Calculated properties

Q: What does r2SCAN+rVV10 give for a bilayer of α-In2Se3-type In2S3 (fourfold side up) on α-In2Se3-type In2S3 (fourfold side down) midway between AbBcA BaCcB and AbBcA CbAaC stacking (under a normal load of 2 GPa, stacking sequence read from the bottom, uppercase = anion) (remark: not checked against measurements; a layer's own planes slip at some shifts, so it may keep its form only by symmetry)?
A: The energy (enthalpy) relative to AbBcA BaCcB stacking is 43.04 meV per unit cell and the interlayer spacing between the facing atomic planes is 2.845 Å.

Task: estimate the rev-vdW-DF2 result for surface-bound NH2 on aluminum-terminated NiAl(100) (remark: this method missed its lab check).
Answer: formation energy (against NH3(g) and H2(g)) -1.77 eV

Task: estimate the harmonic transition-state theory on optB88-vdW//rev-vdW-DF2 result for the surface reaction Si3H8* → SiH3SiH2* + SiH3* on C54 TiSi2(131) (Si/Ti termination, a < b < c setting) (remark: the same calculation in rev-vdW-DF2 missed its lab check on barriers; an adsorbate has partly split; it probably has a faster way to split; only an estimate, as no saddle converged).
Answer: log10 of the backward rate constant in s⁻¹ (300 °C, per site at unit coverages) 0.1

Q: What does B3LYP-D4/C-PCM with no outer waters give for aqueous-phase [Cu(C6H12NO4)(H2O)2]+ (distorted octahedral, doublet, ligand bound by 2 alcohol OH, 1 amine N and 1 carboxyl O, protonated at coordinated alcohol O ×2; ligand, in any protonation state: bicinate)?
A: The O-H bond length of the most positive H is 0.972 Å, the zero-point energy is 638.0 kJ/mol and the coordination number of Cu is 6.

Task: estimate the DFT-r2SCAN result for substitutional Ru on the Bi site in Aurivillius-phase SrBi2Ta2O9 in Cmc21, #36.
Answer: distance from the Ru atom to its nearest neighbour, O (charge +5) 1.68 Å, displacement of the Ru atom from the lattice site (charge +5) 0.65 Å, distance from the Ru atom to its nearest neighbour, O (charge +4) 1.67 Å, displacement of the Ru atom from the lattice site (charge +4) 0.63 Å, distance from the Ru atom to its nearest neighbour, O (charge +2) 1.82 Å and displacement of the Ru atom from the lattice site (charge +2) 0.53 Å

Task: estimate the DFT-HSE06 result for S on a lattice site paired with Sn on a lattice site in Si (energetically preferred configuration in each charge state).
Answer: relaxation volume (charge 0) 9.5 Å³, slope of the formation energy with tensile biaxial strain in the (001) plane (charge 0) -73 meV/%, slope of the formation energy with tensile strain under uniaxial stress along [110] (charge 0, minimum over orientations) -47 meV/% and slope of the formation energy with tensile strain under uniaxial stress along [110] (charge 0, maximum over orientations) -21 meV/%

Task: estimate the harmonic transition-state theory on optB88-vdW//rev-vdW-DF2 result for O loss from WOF4* to give WF4* and O* on the Si-terminated (112) facet of tetragonal-phase WSi2 already carrying 18.5 W adatoms per nm² (lateral cell area: 1.24 nm²) (remark: the same calculation in rev-vdW-DF2 missed its lab check on clean surfaces' barriers; the barrier may be too high, as the path starts above the reactants' lowest state; the surface itself rearranges; the layer is metastable; may be too fast, as any rise to the separated fragments isn't counted; further bonds break past the saddle).
Answer: log10 of the reaction probability per collision from the gas (300 °C) 0.0

Q: What does DD-PBE0 on HSE06 geometries give for C on Al's site next to Mg on Al's site in alpha-Al2O3 in R-3c (charge +3, spin 3/2, about C1 symmetry, nucleus: O with 4 Al at 1.88 to 2.07 Å, 4.59 Å from the atom with the most spin) (remark: the ground state is unsure)?
A: The isotropic ¹⁷O hyperfine coupling a is -12.3 MHz, the axial ¹⁷O hyperfine coupling b (A∥ = a + 2b) is -12.7 MHz, the quadrupole coupling eQVzz/h of ¹⁷O is -2.08 MHz and the net spin on the atom (in its Voronoi cell) is 0.220 electrons.

Task: estimate the r2SCAN molecular dynamics result for one impact of a neutral 50 eV Kr atom on pristine (-111) facet of m-HfO2 (normally incident, aimed 0.80 Å from O at depth 1.2 Å and 1.59 Å from Hf at depth 1.2 Å, substrate temperature 0 K, depths relative to the highest substrate atom, negative above it) (remark: one trajectory, not a mean).
Answer: kinetic energy of the slab (at 1.2 fs) 0.00 eV, kinetic energy of the slab (at 7.3 fs) 0.00 eV, kinetic energy of the slab (at 13.3 fs) 0.00 eV, kinetic energy of the slab (at 19.4 fs) 0.03 eV, kinetic energy of the slab (at 25.7 fs) 0.85 eV and kinetic energy of the slab (at 33 fs) 7.64 eV

Task: estimate the ωB97M-V/SMD//B3LYP-D4 with 12 explicit outer waters result for aqueous [Ce(C6H15NO3)(H2O)5]³⁺ (capped square antiprismatic, doublet, ligand bound by 3 alcohol OH and 1 amine N, protonated at coordinated alcohol O ×3; ligand, in any protonation state: triethanolamine).
Answer: total intrinsic atomic orbital charge on the outer waters 0.61 e

Q: What does optB88-vdW//rev-vdW-DF2 give for the reaction N(CH3)2* → CH3NCH2* + H* on Al/Ru-terminated RuAl(110) (remark: not checked against measurements)?
A: The reaction energy (each species adsorbed separately) is -0.55 eV.

Task: estimate the optB88-vdW//rev-vdW-DF2 result for the bond-breaking step CH3CH(CH3)OH* → CH3CH(CH3)O* + hydrogen adatom on ruthenium (0001) with a preadsorbed CH2CHCHCH2 density of 2.0 nm⁻² (lateral cell area: 1.02 nm²) (remark: the same calculation in rev-vdW-DF2 missed its lab check on clean surfaces' barriers).
Answer: activation barrier from the adsorbed reactant 0.56 eV and energy of the transition state less that on the clean surface, both relative to the gas -0.06 eV

Task: estimate the DFT-r2SCAN result for an O atom (bonded to 3 Ga; 3.15 Å from the defect) at an O vacancy (charge 0; the missing O was bonded to 1 Ga and 3 Zn; nearest metals Ga at 1.6 Å, Zn at 1.6 Å, Zn at 2.1 Å, Zn at 2.4 Å and Ga at 3.4 Å) in amorphous indium gallium zinc oxide with an atomic ratio of In:Ga:Zn = 1:3:6 (remark: such values missed their lab check; a learned potential made the glass).
Answer: quadrupole coupling C_Q of ¹⁷O 4.44 MHz and field-gradient asymmetry η 0.56

Task: estimate the DFT-r2SCAN result for an In atom (with a share of the trapped electrons; neighbours O at 2.05, 2.11 and 2.18 Å; nearest metal Zn at 2.73 Å; 1.8 Å from the defect) at an O vacancy (charge 0; the missing O was bonded to 1 In and 3 Zn; nearest metals Zn at 1.7 Å, In at 1.8 Å, Zn at 2.1 Å, Zn at 2.2 Å and Zn at 3.2 Å) in amorphous In-Zn oxide (In:Zn = 1:5) (remark: not checked against measurements; a learned potential made the glass; includes a lasting rearrangement of the glass; with the core hole its sign may differ).
Answer: initial-state In 1s binding-energy shift (relative to its element's mean in the defect-free film) 0.62 eV and initial-state In 1s binding-energy shift (relative to the same atom without the defect) 0.41 eV

Q: What does ωB97M-V//ωB97X-D3(BJ) give for the gas-phase dissociative electron attachment e⁻ + Co(vtms)(CO)(NO) → Co(vtms)(NO)⁻ + CO (vtms: vinyltrimethylsilane) (remark: not checked against measurements; spin-contaminated)?
A: The thermochemical threshold energy at 0 K is 0.29 eV.

Task: estimate the DD-r2SCAN result for substitutional S on the O site paired with the Na interstitial in α-quartz SiO2 (energetically preferred configuration in each charge state) (remark: the supercell may bias an open shell's anisotropy; not checked against measurements).
Answer: lowest principal value of the elastic dipole (positive if it expands the crystal) (charge 0) 2.3 eV, middle principal value of the elastic dipole (positive if it expands the crystal) (charge 0) 10.5 eV and highest principal value of the elastic dipole (positive if it expands the crystal) (charge 0) 15.2 eV